First-principles data

LAK on r²SCAN geometries predicts that an O atom (bonded to 3 In and 1 Zn; 2.56 Å from the defect) (the lower in coupling of 2 such) at interstitial H (charge -1; as H on metal; nearest metals In at 1.9 Å, In at 1.9 Å, In at 2.5 Å, In at 2.8 Å and Zn at 3.3 Å) in In-Ga-Zn oxide (amorphous, 5:1:3 metal atomic ratio) (remark: such values missed their lab check; a learned potential made the glass; usually not the lowest form at this charge) has a quadrupole coupling C_Q of ¹⁷O of 1.28 MHz.
LAK on r²SCAN geometries gives an O atom (bonded to 1 In, 1 Ga and 2 Zn; 2.94 Å from the defect) at an O vacancy holding one H (charge +1; as H on metal; the missing O was bonded to 3 In; nearest metals In at 2.0 Å, In at 2.2 Å, In at 2.2 Å, Ga at 3.0 Å and Zn at 3.1 Å) in In-Ga-Zn oxide (amorphous, 4:2:3 metal atomic ratio) (remark: such values missed their lab check; a learned potential made the glass) a quadrupole coupling C_Q of ¹⁷O of 2.98 MHz.
r2SCAN meta-GGA predicts that an O atom (bonded to 3 In and 1 Zn; 2.71 Å from the defect) at interstitial H (charge -1; as H on metal; nearest metals In at 1.9 Å, In at 2.0 Å, In at 2.2 Å, Zn at 2.9 Å and Ga at 3.2 Å) in In-Ga-Zn oxide (amorphous, 2:2:1 metal atomic ratio) (remark: such values missed their lab check; a learned potential made the glass; usually not the lowest form at this charge) has a quadrupole coupling C_Q of ¹⁷O of -2.46 MHz and a field-gradient asymmetry η of 0.56.
r²SCAN with semicore states predicts that an O atom (bonded to 2 In, 1 Ga and 1 Zn at 1.87 to 2.31 Å) in In-Ga-Zn oxide (amorphous, 2:3:1 metal atomic ratio) (defect-free, quenched sample 1) (remark: such values missed their lab check; a learned potential made the glass) has a quadrupole coupling C_Q of ¹⁷O of 3.24 MHz.